Simulation summary

PBE0-D3(BJ)//ωB97X-D3(BJ) gives the reaction CF3CH2CHF2(g) + e⁻ → CF3CH2CHF⁺(g) + F⁻(g) + e⁻ (parent molecule: 1,1,1,3,3-pentafluoropropane) (remark: not checked against measurements) a thermochemical reaction threshold ΔE(0 K) of 10.24 eV. PBE0-D3(BJ)//ωB97X-D3(BJ) gives the gas-phase DEA reaction SiCl2I2 + e⁻ → SiCl2I + I⁻ (remark: not checked against measurements) a thermochemical reaction threshold ΔE(0 K) of -0.02 eV. ωB97M-V//ωB97X-D3(BJ) predicts that the gas-phase ion-pair formation e⁻ + GaMePh → GaPh⁺ + CH3⁻ + e⁻ (remark: not checked against measurements) has a thermochemical reaction threshold ΔE(0 K) of 8.97 eV. PBE0-D3(BJ)//ωB97X-D3(BJ) gives the gas-phase dissociative electron attachment e⁻ + TaCl4(OH) → TaCl4⁻ + OH (remark: not checked against measurements; a ground state's spin is unsure) a thermochemical reaction threshold ΔE(0 K) of 2.48 eV. B2GP-PLYP-D3(BJ)//ωB97X-D3(BJ) predicts that the gas-phase dissociative electron attachment e⁻ + Mg(NH2)(NEtMe) → Mg(NEtMe)⁻ + NH2 (remark: not checked against measurements) has a thermochemical reaction threshold ΔE(0 K) of 2.53 eV. PBE0-D3(BJ)//ωB97X-D3(BJ) predicts that the gas-phase ion-pair formation e⁻ + SiF3(SH) → SiF3⁺ + SH⁻ + e⁻ (remark: not checked against measurements) has a thermochemical reaction threshold ΔE(0 K) of 11.08 eV. CCSD(T)//ωB97X-D3(BJ) gives the reaction GeF(OH)3(g) + e⁻ → Ge(OH)3⁺(g) + F⁻(g) + e⁻ (remark: not checked against measurements) a thermochemical reaction threshold ΔE(0 K) of 9.89 eV. CCSD(T)//ωB97X-D3(BJ) gives the gas-phase ion-pair formation e⁻ + PH2(OEt) → PH(OEt)⁺ + H⁻ + e⁻ (remark: not checked against measurements) a thermochemical reaction threshold ΔE(0 K) of 10.26 eV. CCSD(T)//ωB97X-D3(BJ) predicts that the gas-phase dissociative ionization e⁻ + BMe3(NCMe) → BMe3 + MeCN⁺ + 2 e⁻ (NCMe: acetonitrile) (remark: not checked against measurements) has a thermochemical reaction threshold ΔE(0 K) of 12.29 eV. ωB97M-V//ωB97X-D3(BJ) gives the gas-phase dissociative ionization e⁻ + InCl2(OtBu) → InCl(OtBu) + Cl⁺ + 2 e⁻ (remark: not checked against measurements) a thermochemical reaction threshold ΔE(0 K) of 16.75 eV. r2SCAN-D4//ωB97X-D3(BJ) predicts that the gas-phase DEA channel Ru(CO)3(thf) + e⁻ → Ru(CO)3⁻ + THF (thf: tetrahydrofuran) (remark: not checked against measurements) has a thermochemical reaction threshold ΔE(0 K) of -0.67 eV. B2GP-PLYP-D3(BJ)//ωB97X-D3(BJ) predicts that the gas-phase ion-pair formation e⁻ + Mo(iPrCp)H2 → Mo(iPrCp)H⁺ + H⁻ + e⁻ (remark: not checked against measurements; a ground state's spin is unsure) has a thermochemical reaction threshold ΔE(0 K) of 8.25 eV. ωB97M-V//ωB97X-D3(BJ) gives H⁻ formation from CH2FCH=CH2 by gas-phase DEA with CH2FCCH2 as the neutral co-product (parent molecule: 3-fluoropropene) (remark: not checked against measurements) a thermochemical reaction threshold ΔE(0 K) of 3.88 eV. B2GP-PLYP-D3(BJ)//ωB97X-D3(BJ) predicts that the electron-attachment-induced fragmentation of vapor-phase SiHClBr into SiClBr⁻ and neutral H (remark: not checked against measurements) has a thermochemical reaction threshold ΔE(0 K) of 0.69 eV. ωB97M-V//ωB97X-D3(BJ) gives the gas-phase dissociative ionization e⁻ + HfMeF → HfMe + F⁺ + 2 e⁻ (remark: not checked against measurements; the spin-orbit correction may lower a closed shell slightly too much) a thermochemical reaction threshold ΔE(0 K) of 24.24 eV. PBE0-D3(BJ)//ωB97X-D3(BJ) predicts that the gas-phase DEA reaction InCl2(OSiH3) + e⁻ → InCl(OSiH3) + Cl⁻ (remark: not checked against measurements) has a thermochemical reaction threshold ΔE(0 K) of 0.09 eV.